Simulation summary

r2SCAN+rVV10 with HSE06 band edges predicts that R-3m Bi(0001) on P-3c1 Mg4Ta2O9(0001) (remark: this method failed a lab check: a barrier's change between two metals on one substrate) has a φ_Bn of 3.21 eV and a φ_Bp of 2.67 eV.

r2SCAN+rVV10 with HSE06 band edges predicts that tetragonal MgF2(100) covered by bcc Nb(110), fit 2 (remark: this method failed a lab check: a barrier's change between two metals on one substrate) has a φ_Bn of 2.43 eV and a φ_Bp of 7.20 eV.

r2SCAN+rVV10 with HSE06 band edges predicts that α-SrTa2O6(100) covered by cubic ZrIr3(110) (remark: this method failed a lab check: a barrier's change between two metals on one substrate) has a φ_Bn of 0.204 eV and a φ_Bp of 4.60 eV.

r2SCAN+rVV10 with HSE06 band edges gives cubic InP(111)B covered by hexagonal Mg(0001) (remark: this method failed a lab check: a barrier's change between two metals on one substrate) a φ_Bn of 0.432 eV and a φ_Bp of 0.950 eV.

r2SCAN+rVV10 with HSE06 band edges predicts that monoclinic SrGa4O7(110) covered by tetragonal TiAl3(001), fit 2 (remark: this method failed a lab check: a barrier's change between two metals on one substrate) has a φ_Bn of 0.232 eV and a φ_Bp of 4.14 eV.

r2SCAN+rVV10 with HSE06 band edges predicts that α-B6O(01-12) covered by AlB2-type ThNi2(10-11) (remark: this method failed a lab check: a barrier's change between two metals on one substrate) has a φ_Bn of 0.967 eV and a φ_Bp of 1.84 eV.

r2SCAN+rVV10 with HSE06 band edges predicts that orthorhombic Sr2In2O5(100) covered by fcc Au(110), fit 2 (remark: this method failed a lab check: a barrier's change between two metals on one substrate) has a φ_Bn of 1.71 eV and a φ_Bp of 0.588 eV.

r2SCAN+rVV10 with HSE06 band edges predicts that I4/mcm CuAl2(101) on I4/mmm K2HgO2(101), fit 4 (remark: this method failed a lab check: a barrier's change between two metals on one substrate) has a φ_Bn of 0.592 eV and a φ_Bp of 2.70 eV.

r2SCAN+rVV10 with HSE06 band edges gives rhombohedral RbLuO2(0001) covered by cubic HfRu(110) (remark: this method failed a lab check: a barrier's change between two metals on one substrate) a φ_Bn of 4.42 eV and a φ_Bp of 0.745 eV.

r2SCAN+rVV10 with HSE06 band edges gives P-3m1 PtSe2(0001) on I41/a CaZnF4(112) (remark: this method failed a lab check: a barrier's change between two metals on one substrate) a φ_Bn of 3.40 eV and a φ_Bp of 4.42 eV.

r2SCAN+rVV10 with HSE06 band edges predicts that P4/nmm CuMnAs(001) on P31c Si3N4(10-10) (remark: this method failed a lab check: a barrier's change between two metals on one substrate) has a φ_Bn of 4.39 eV and a φ_Bp of 1.76 eV.

r2SCAN+rVV10 with HSE06 band edges predicts that monoclinic LaTaO4(001) covered by cubic TiC(100) (remark: this method failed a lab check: a barrier's change between two metals on one substrate) has a φ_Bn of 1.70 eV and a φ_Bp of 3.29 eV.

r2SCAN+rVV10 with HSE06 band edges predicts that an Ir(110) contact to 1L-GeSe (remark: the sheet didn't stay whole; this method failed a lab check: a barrier's change between two contacts, against spectra) has a φ_Bn of 1.09 eV and a φ_Bp of 0.778 eV.

r2SCAN+rVV10 with HSE06 band edges predicts that orthorhombic Al2TiO5(010) covered by hexagonal Mg(0001) (remark: this method failed a lab check: a barrier's change between two metals on one substrate) has a φ_Bn of 0.443 eV and a φ_Bp of 4.28 eV.

r2SCAN with hybrid band edges predicts that Nb0.6Ga0.4O2.1/4H-SiC (remark: a learned potential made the glass; this method failed a lab check: barrier for electrons) has a ΔE_c (barrier for electrons) of -0.215 eV.

r2SCAN+rVV10 with HSE06 band edges predicts that cubic ZrOS(100) covered by cubic LaS(100) (remark: this method failed a lab check: a barrier's change between two metals on one substrate) has a φ_Bn of 0.648 eV and a φ_Bp of 2.83 eV.

r2SCAN+rVV10 with HSE06 band edges gives orthorhombic CaZrO3(010) covered by orthorhombic Ir3Si4(100) (remark: this method failed a lab check: a barrier's change between two metals on one substrate) a φ_Bn of 1.73 eV and a φ_Bp of 3.90 eV.

r2SCAN+rVV10 with HSE06 band edges predicts that cubic C(100) covered by cubic LaRh2(100) (remark: this method failed a lab check: a barrier's change between two metals on one substrate) has a φ_Bn of 4.18 eV and a φ_Bp of 1.12 eV.

r2SCAN+rVV10 with HSE06 band edges gives cubic ZnS(110) covered by tetragonal Sn(110) (remark: this method failed a lab check: a barrier's change between two metals on one substrate) a φ_Bn of 1.71 eV and a φ_Bp of 1.69 eV.

r2SCAN+rVV10 with HSE06 band edges gives monolayer SnS2 on ZrSiTe (remark: this method failed a lab check: a barrier's change between two contacts, against spectra) a φ_Bn of 0.293 eV and a φ_Bp of 2.17 eV.

r2SCAN+rVV10 with HSE06 band edges gives hexagonal CaTa4O11(10-12) covered by hexagonal TaB2(10-11) (remark: this method failed a lab check: a barrier's change between two metals on one substrate) a φ_Bn of 1.55 eV and a φ_Bp of 3.40 eV.

r2SCAN+rVV10 with HSE06 band edges predicts that orthorhombic YF3(010) covered by cubic Laves phase PrPt2(110) (remark: this method failed a lab check: a barrier's change between two metals on one substrate; 4f levels left out) has a φ_Bn of 3.43 eV and a φ_Bp of 6.89 eV.

r2SCAN+rVV10 with HSE06 band edges gives orthorhombic CaB2O4(101) covered by hexagonal Ti(0001) (remark: this method failed a lab check: a barrier's change between two metals on one substrate) a φ_Bn of 1.90 eV and a φ_Bp of 5.32 eV.

r2SCAN+rVV10 with HSE06 band edges gives a Sb(01-12) contact to 1L-Sb2Te3 (remark: this method failed a lab check: a barrier's change between two contacts, against spectra) a φ_Bn of -0.159 eV and a φ_Bp of 0.893 eV.

r2SCAN+rVV10 with HSE06 band edges gives tetragonal AuI(001) covered by cubic LaPd3(100) (remark: this method failed a lab check: a barrier's change between two metals on one substrate) a φ_Bn of 1.36 eV and a φ_Bp of 0.741 eV.

r2SCAN with HSE06 band edges predicts that Ti2AlC on GaAs(001) (remark: this method failed a lab check: a barrier's change between two contacts on one III–V crystal; this method failed a lab check: a barrier's change between two nitrides or other such compounds on Si or Ge) has a φ_Bn of 0.424 eV and a φ_Bp of 0.802 eV.

r2SCAN+rVV10 with HSE06 band edges predicts that orthorhombic YAlO3(001) covered by C15 LuIr2(110) (remark: this method failed a lab check: a barrier's change between two metals on one substrate) has a φ_Bn of 3.43 eV and a φ_Bp of 3.93 eV.

r2SCAN+rVV10 with HSE06 band edges gives monoclinic ScAl3N4(010) [wurtzite (11-20)] covered by tetragonal HfH2(101) (remark: this method failed a lab check: a barrier's change between two metals on one substrate) a φ_Bn of 2.14 eV and a φ_Bp of 2.90 eV.

r2SCAN+rVV10 with HSE06 band edges gives Pm-3m ThTe(100) on R-3m KNdS2(10-14) (remark: this method failed a lab check: a barrier's change between two metals on one substrate; 4f levels left out) a φ_Bn of 0.232 eV and a φ_Bp of 2.84 eV.

r2SCAN with HSE06 band edges predicts that NiGe on InAlAs2(110) (remark: this method failed a lab check: a barrier's change between two contacts on one III–V crystal; this method failed a lab check: a barrier's change between two nitrides or other such compounds on Si or Ge) has a φ_Bn of 0.520 eV and a φ_Bp of 0.840 eV.

r2SCAN with hybrid band edges predicts that SiZrO4/4H-SiC (remark: a learned potential made the glass; this method failed a lab check: barrier for electrons) has a ΔE_c (barrier for electrons) of 1.27 eV.

r2SCAN+rVV10 with HSE06 band edges gives cubic BaF2(111) covered by hexagonal Pm(0001) (remark: this method failed a lab check: a barrier's change between two metals on one substrate; 4f levels left out) a φ_Bn of 1.33 eV and a φ_Bp of 7.51 eV.